## diamond cubic Si in Fd-3m, Mn(Si) center, charge -1, spin 2, about Cs symmetry, nucleus: Si with 3 Si at 2.33 to 2.36 Å and 1 Mn at 2.47 Å, 2.47 Å from the atom with the most spin
r2SCAN on HSE06 geometries results
remark: may be spin-contaminated
local spin population from Voronoi analysis: -0.152 electrons

## zinc-blende SiGe in F-43m, vacancy of Si, an ordered alloy, charge +1, spin 1/2, about C3v symmetry, nucleus: Si with 4 Ge at 2.40 to 2.41 Å, 6.11 Å from the atom with the most spin, mean of 3 alike
DFT-HSE06 results
remark: sensitive to the k-mesh
local spin population from Voronoi analysis: 0.017 electrons
Ns↑ − Ns↓ in the atom's PAW sphere: 0.001 electrons
l = 1 component of the spin population in the atom's PAW sphere: 0.006 electrons

## monoclinic HfO2 in P2_1/c, Ta(i) center, charge -2, spin 1/2, about C1 symmetry, nucleus: Ta with 5 O at 2.12 to 2.22 Å and 3 Hf at 2.56 to 2.84 Å, part of the defect and with the most spin
PBEsol on HSE06 geometries results
remark: this charge is never the stable one
local spin population from Voronoi analysis: 0.423 electrons

## InGaZnO4 in P2/m, Sn on In's site next to Zn on Ga's site, Ga and Zn ordered in rows, charge +1, spin 1/2, on the In site with 6 O at a mean 2.19 Å, about Cs symmetry, nucleus: O with 1 Zn at 2.00 Å and 3 In at 2.16 to 2.17 Å, 2.89 Å from the atom with the most spin, mean of 2 alike
r2SCAN on HSE06 geometries results
local spin population from Voronoi analysis: 0.047 electrons